According to TASK, HFeO2 (P1) has a highest spin magnetic moment among all atomic sites of 4.193 μB. In the lab, HFeO2 (goethite, Pnma) shows an ordered moment of 3.8 μB (for Fe).